DFT results

| formula | space group | method | remark | energy difference ΔE with respect to the P2/m phase [meV per atom] |
|---|---|---|---|---|
| Ta5Sb | No. 65 | SCAN | doubtful: it includes the strain energy of another functional's geometry | 1.45 |
| CoAsO4 | No. 12 | mBEEF | doubtful: it includes the strain energy of another functional's geometry | 0.23 |